First-principles data

| Compound | Symmetry | System | Theory | Remark | Result | lab value |
|---|---|---|---|---|---|---|
| (100)-oriented β-Ga2O3 surface | - | 11.9 Å thick film | DFT (PBEsol) | - | surface energy σ 0.59 J/m^2 | - |
| PdAu | - | (11-20)-oriented film, approx. thickness: 7 Å, orientation: {110} (parent cubic basis), substitution: Ni for outermost Pd | DFT (PBE) | - | work function φ 4.94 eV | - |
| CoFe | - | (110) film, about 10 Å thick, with Al for the outermost Fe | DFT (PBE) | - | work function φ 4.59 eV | - |
| Mg2ZnO3 | Cc | neutral vacant O site (site 3 of 3), 36-atom simulation cell, with respect to the elemental phases | DFT (PBEsol) | - | E_form 4.88 eV | - |
| Sc3PbC | P4/mmm | (001) biaxial strain ε_∥ = -1.5%, ordered-cell indexing | r2SCAN+rVV10 | - | D(E) averaged from about 0.4 eV below to about 0.4 eV above E_F 0.439 states/eV per atom | - |
| (001)-oriented FeSi-type RhGe surface | - | 9.7 Å thick film | DFT (r2SCAN) | - | D(E) averaged from about 0.2 eV below to about 0.2 eV above E_F 0.505 states/eV per atom | - |
| (100)-oriented ordered Ga0.5Al0.5P surface | P-4m2 | 9.6 Å thick film | DFT (LDA) | - | electron affinity (EA) 4.83 eV | - |
| (010)-oriented AuCuSn2 surface | Imm2 | 10.5 Å thick film | PBE+D3(BJ) | doubtful: it includes the strain energy of another functional's geometry | surface energy σ 1.37 J/m^2 | - |
| ordered Sn0.5Si0.5O2 | P2 | neutral vacant O site (site 4 of 6), 36-atom supercell | DFT (r2SCAN) | - | theoretical max. energy gap near E_F 2.859 eV; theoretical energy gap between occupied and unoccupied states 2.859 eV | - |
| TiFe6Ge6 | P6/mmm | Si incorporated on the Ge sublattice (site 1 of 3), doped with 16.7% silicon | DFT (PBEsol) | - | D(E) averaged from about 0.4 eV below to about 0.4 eV above E_F 0.958 states/eV per atom; near-E_F spin polarization -30.72 %; total spin moment m_s of the cell 8.751 μ_B; largest local magnetic moment (spin contribution) 1.486 μ_B | - |
| Ti3Co3Si2Ge | P-6 | - | AM05 | - | theoretical band gap E_g 0.00 eV | - |
| (010)-oriented ordered W0.5Mo0.5Si2 surface | Cmmm | 7.9 Å thick film | DFT (PBEsol) | - | work function φ 4.40 eV | - |
| hexagonal Y2O2S | P-3m1 | - | vdW-DF-cx | - | theoretical minimum vertical band gap 3.348 eV | - |
| ZrSSe | P1 | In substituting for Zr (next to 3 S and 3 Se), 1 in 12 | rVV10 | - | unit-cell edge length a 6.534 Å; unit-cell edge length b 7.087 Å; c-axis length 7.092 Å; average distance from the impurity site to the 6 nearest atoms 2.752 Å; change in cell volume per atom -0.009 % | - |
| LiMnF3 | P6322 | neutral Cu interstitial, 30-atom cell | DFT (PBE) | not the ground state; doubtful: differences from other cells or methods may come from unequal k-meshes, smearings or other settings | largest local magnetic moment (spin contribution) 4.205 μ_B | - |
| KLi4TaO5 | P-1 | - | DFT (LDA) | - | calculated density 4.856 g/cm^3; nearest-neighbor distance averaged over all atoms 1.949 Å; unit-cell edge length a 5.686 Å; unit-cell edge length b 5.775 Å; c-axis length 7.978 Å | - |
| (111)-oriented Ag surface | - | 9.6 Å thick film | DFT (PBE) | - | nearest-neighbor distance averaged over all atoms 2.915 Å; film thickness (nucleus to nucleus) 7.132 Å; shortest interatomic distance d_min 2.908 Å | - |
| (11-20)-oriented ordered In0.5Al0.5N surface | P3m1 | 5.0 Å thick film | DFT (PBE) | doubtful: it includes the strain energy of another functional's geometry | surface energy σ 1.45 J/m^2 | - |
| (10-10)-oriented ordered ZnS0.5Se0.5 surface | P63mc | 13.4 Å thick film | DFT (LDA) | - | electron affinity (EA) 4.12 eV | - |
| AuNiSn | - | (001)-oriented film, ca. 12 Å thick, outermost tin exchanged for indium | DFT (PBEsol) | - | nearest-neighbor distance averaged over all atoms 2.654 Å; vertical distance between the top and bottom atoms 9.819 Å; nearest-neighbour separation between a substitutional atom and the host film 2.698 Å | - |
| Pb2Sn2TeSe3 | I4/mmm | - | PET-OMat-S (machine-learned potential) | - | atomic volume 30.4 Å³/atom | - |
| (010)-oriented InSb3Se2Te4 surface | Cm | 6.3 Å thick film | DFT (PBE) | - | ionization potential 4.80 eV | - |
| Rb4Al3GaO8 | P-4m2 | - | DFT (PBE) | - | m_e* 0.38 m_e | - |
| Al2PCl | Pmn21 | atomically thin sheet, 1 monolayer | PBE+D3(BJ) | - | energy of cleavage 0.15 J/m^2 | - |
| AgCuIn4 | I422 | (100) surface, 6.8 Å film | revPBE | - | D(E) averaged from about 0.2 eV below to about 0.2 eV above E_F 0.385 states/eV per atom | - |
| Cs2HF | R-3m | neutral interstitial Cu atom, 28-atom simulation cell, with respect to the elemental phases | DFT (PBEsol) | - | E_form 1.92 eV | - |
| NbW2 | I4/mmm | - | DFT (PBE) | - | unit-cell edge length a 3.215 Å; c-axis length 9.694 Å; calculated density 15.27 g/cm^3; nearest-neighbor distance averaged over all atoms 2.770 Å; shortest interatomic distance d_min 2.751 Å | - |
| In6TeSe2S3 | Cm | atomically thin sheet, 2 monolayers | PBE+D4 | doubtful | electron affinity (EA) 4.92 eV | - |
| (11-20)-oriented wurtzite ZnSe surface | P63mc | 10.1 Å thick film | hybrid DFT (HSE06) | - | theoretical minimum vertical band gap 2.973 eV | bulk ZnSe (wurtzite, P63mc): band gap 2.8 eV (0 K, direct) |
| (100)-oriented TiVO4 surface | P-421m | 6.8 Å thick film | DFT (r2SCAN) | - | total magnetic moment per atom 0.17 μ_B/atom | - |
| (110)-oriented IrNi2Au surface | Pmmm | 8.7 Å thick film | DFT (PBE) | - | nearest-neighbor distance averaged over all atoms 2.558 Å; film thickness (nucleus to nucleus) 6.839 Å; shortest interatomic distance d_min 2.461 Å | - |
| (11-20)-oriented ordered Si0.5Ge0.5 surface | P3m1 | 6.0 Å thick hydrogen-passivated film | DFT (PBE) | - | surface energy referenced to the bulk and molecular H2 0.221 J/m^2 | - |